Simulation summary

| Compound | Space group | Method | Remark | Formation energy [eV per atom] |
|---|---|---|---|---|
| NaSe$_3$ | Imm2 | AM05 | doubtful: it includes the strain energy of another functional's geometry | -0.37 |
| tetragonal InGaAl2P4 | P-4m2 | PET-MAD-S 1.6 (machine-learned potential) | - | -0.58 |